Compound	Symmetry	Functional	Bulk modulus [GPa]
RuSiAsP	Pnma	r2SCAN	155
Th13O14Te12	P-3m1	r²SCAN+rVV10	42